Computed values

* hexagonal BN, V(B)-N(B) complex, at the measured lattice, charge +1, spin 1, about C2v symmetry, nucleus: B with 3 N at 1.43 to 1.46 Å, 2.37 Å from the atom with the most spin, mean of 2 alike: PBEsol on HSE06 geometries isotropic ¹¹B hyperfine coupling constant -0.32 MHz, A_dip(¹¹B) (A∥ = A_iso + 2A_dip) 1.46 MHz, CQ(¹¹B) 3.09 MHz, Voronoi spin population of the atom 0.049 electrons